amorphous SiO2 with 4.1 OH groups/nm², surface O atom (bonded to Si, and to W of the adsorbate; 0.4 Å below the adsorbate-free surface's top heavy atom) beside the adsorbed product of the step O-H* + O-W(NtBu)2(NMe2)* → (O)2W(NtBu)2* + HNMe2 (earlier: W(NtBu)2(NMe2)2 binds at O-H and loses NMe2 as HNMe2), coverage 0.69 per nm²
functional: r2SCAN+rVV10
remark: one small patch, and a learned potential made the glass; the surface is metastable, as it has a lower form; the product may have lower forms
O–Si bond length: 1.61 angstrom
distance from surface O to the bonded W atom of the adsorbate: 1.95 angstrom